r2SCAN+rVV10 gives BaAg2Se2 (C2/c) a volume per atom of 28.0 Å3/atom.

r2SCAN predicts that Na4AuTl intermetallic (Fmmm, no. 69) has a volume per atom of 26.3 Å3/atom.